Computed values

[transition-state theory on r2SCAN+rVV10] clean Cu(111) surface, reaction Hf(MeCp)2Me(OMe) → Hf(MeCp)2(OMe)* + Me* (Hf(MeCp)2Me(OMe) = methoxo(methyl)bis(methylcyclopentadienyl)hafnium) at a full inhibitor layer of acetic acid (bound by AcOH → C2H3O2* + ½ H2; 6.7 per nm²), 1.48 nm² cell, gas at 10 Pa (remark: not checked against measurements; a higher saddle may lie on the way; a lower path may exist; an unconfirmed saddle; its electronic state is in doubt; the inhibitors move aside, over an unknown barrier; with estimated vibrations): log10 of the prefactor of the reaction from the adsorbed state in s⁻¹ (250 °C) = 11.6, log10 of the rate constant of the reaction from the adsorbed state in s⁻¹ (250 °C) = -14.4
[r²SCAN] bixbyite yttrium sesquioxide, complex of an aluminum atom occupying an yttrium lattice site and hydrogen at an interstitial site (Al_Y–H_i), in its lowest form at each charge (remark: not checked against measurements): relaxation volume (charge +1, Fermi level at the valence band top) = -7.8 Å³, relaxation volume (charge +1, Fermi level at the conduction band bottom) = -3.5 Å³, slope of the formation energy with tensile biaxial strain in the (001) plane (charge +1, Fermi level at the valence band top, minimum over orientations) = 48 meV/%, slope of the formation energy with tensile biaxial strain in the (001) plane (charge +1, Fermi level at the valence band top, maximum over orientations) = 98 meV/%, slope of the formation energy with tensile strain under uniaxial stress along [110] (charge +1, Fermi level at the valence band top, minimum over orientations) = -25 meV/%, slope of the formation energy with tensile strain under uniaxial stress along [110] (charge +1, Fermi level at the valence band top, maximum over orientations) = 71 meV/%
[r2SCAN+rVV10] antiparallel bilayer of SnS2 on HfS2 with its upper layer shifted 5/12 of the cell's long diagonal from AbC CbA stacking, sites lettered from the bottom, anions in capitals, strained to a common lattice, AbC AcB is at 1/3 (remark: not checked against measurements): energy relative to AbC AcB stacking = 9.44 meV per unit cell, interlayer spacing between the facing atomic planes = 3.120 Å, electrostatic potential step (vacuum above minus below) = 17.6 mV
[r2SCAN + T-matrix and Boltzmann transport] zinc-blende carborundum, zirconium atom occupying a carbon lattice site (Zr_C), neutral, Zr relaxed off the site, like an interstitial beside a vacancy (remark: this method missed its lab check; may not be converged in the phonon mesh): threshold defect concentration (lowering the lattice thermal conductivity at 300 K by 10%) = 1.6e+18 cm⁻³, threshold defect concentration (lowering the lattice thermal conductivity at 300 K by 50%) = 2.6e+19 cm⁻³
[HSE06 ΔSCF on r2SCAN+rVV10 geometries] dried amorphous SiO2, with strained, exposed Si and 1.4 free OH per nm², C atom (bonded to 3 H and S) of intact adsorbed MeSH, coverage 0.69 per nm² (remark: not checked against measurements; one small patch, and a learned potential made the glass; the surface is metastable, as it has a lower form): core-level C 1s binding-energy shift (relative to C bonded to 3 H and S in gaseous MeSH) = 0.66 eV
[ωB97M-V//ωB97X-D3(BJ)] gaseous InCl2(OtBu), name: (tert-butoxo)dichloroindium: O 2p share of the orbital emptied by vertical ionization = 68 %, C 2p share of the orbital emptied by vertical ionization = 20 %, root-mean-square radius of the orbital emptied by vertical ionization = 1.5 Å
[PBEsol + non-self-consistent spin-orbit coupling on rescaled r2SCAN geometries] ruthenium monosilicide (RuSi) (space group #221), unsupported 0.42-nm-thick nanosheet with (111) faces, made, 5 atomic layers, both faces Si-terminated: density of states at the Fermi level = 0.493 states/(eV atom)
[transition-state theory on rev-vdW-DF2//r2SCAN+rVV10] otherwise H-covered Si(001)-2×1 with unrebonded SB steps, reaction Ge2H6(g) → Ge2H5* + H* (dissociative adsorption) at two neighbouring atoms of a step's edge (bare Si and bare Si), 4.73 nm² cell (remark: r2SCAN+rVV10 missed its lab check on barriers; a barrierless path may exist; a spin crossing wasn't calculated): log10 of the rate of crossing the barrier in s⁻¹ (from the gas at 1 Torr, per free site, 600 °C) = 4.0, log10 of the rate of crossing the barrier in s⁻¹ (from the gas at 1 Torr, per free site, 800 °C) = 3.7, log10 of the rate of crossing the barrier in s⁻¹ (from the gas at 1 Torr, per free site, 1000 °C) = 3.4